Calculations on the (001) surface of TiW2 (space group I4/mmm) (4.7 Å film) with MVS yield a mean density of states in a window of roughly ±0.2 eV centred on EF of 0.945 states/eV per atom. With r2SCAN, we obtain for the Ag₃ZnIn₃ (0001) surface (space group P6₃/mmc) (4.5 Å film) (remark: doubtful) a mean density of states in a window of roughly ±0.2 eV centred on EF of 0.524 states/eV per atom. Calculations on V₂IrC (space group P6₃/mmc) with HSE06 yield a mean density of states in a window of roughly ±0.2 eV centred on EF of 0.450 states/eV per atom. Calculations on the ordered In₀.₆Ga₀.₄Te (001) surface (space group I4/mmm) (15.0 Å film) with HSE12 yield a mean density of states in a window of roughly ±0.2 eV centred on EF of 0.362 states/eV per atom. With HSE12s, we obtain for the GdAu₂Si₂ (100) surface (space group I4/mmm) (4.2 Å film) a mean density of states in a window of roughly ±0.2 eV centred on EF of 0.233 states/eV per atom, a spin polarization around the Fermi energy of 5.56 % and a max. atomic spin moment ms of 7.143 μ_B. With r²SCAN+SOC, we obtain for the PtB (10-10) surface (space group P-3m1) (10.6 Å film) a mean density of states in a window of roughly ±0.2 eV centred on EF of 0.246 states/eV per atom. Calculations on BaAu₂ (space group I4₁/amd) with N12 yield a mean density of states in a window of roughly ±0.2 eV centred on EF of 0.389 states/eV per atom. Calculations on the RhAl₃ (11-20) surface (space group P6₃/mmc) (8.5 Å film) with r2SCAN yield a mean density of states in a window of roughly ±0.2 eV centred on EF of 0.279 states/eV per atom. Calculations on a (001)-cut slab of YSc₂Te₄ (about 13 Å thick (on the ordered crystal's own axes)) with r2SCAN yield a mean density of states in a window of roughly ±0.2 eV centred on EF of 0.546 states/eV per atom. Calculations on the (11-20) surface of CaNbB4 (space group P6/mmm) (7.7 Å film) with SOGGA yield a mean density of states in a window of roughly ±0.2 eV centred on EF of 0.407 states/eV per atom. Calculations on a nanosheet of NbS₂ (space group R3m) (4 layers) with HISS yield a mean density of states in a window of roughly ±0.2 eV centred on EF of 0.510 states/eV per atom. Calculations on the LaNiGe (11-20) surface (space group P6₃/mmc) (4.1 Å film) with r²SCAN+rVV10 yield a mean density of states in a window of roughly ±0.2 eV centred on EF of 1.414 states/eV per atom. With v2-sregTM, we obtain for the IrPtGe₂ (010) surface (space group P2₁/m) (3.7 Å film) a mean density of states in a window of roughly ±0.2 eV centred on EF of 0.626 states/eV per atom. Calculations on PtAuCuIn (space group I-4m2) with PBEsol yield a mean density of states in a window of roughly ±0.2 eV centred on EF of 0.280 states/eV per atom, an average electron speed at the Fermi level of 9.903 10⁵ m/s, a GH of 38.77 GPa, a Young's modulus (Voigt–Reuss–Hill average) of 108.2 GPa, an elastic constant C11 of 201.0 GPa and an elastic constant C12 of 168.0 GPa. With LDA, we obtain for the YNi₂Zn₄ (001) surface (space group P4₂/mnm) (6.0 Å film) a mean density of states in a window of roughly ±0.2 eV centred on EF of 0.459 states/eV per atom. Calculations on the (0001) surface of NbRu3 (space group P63/mmc) (6.5 Å film) with rev-vdW-DF2 yield a mean density of states in a window of roughly ±0.2 eV centred on EF of 1.208 states/eV per atom.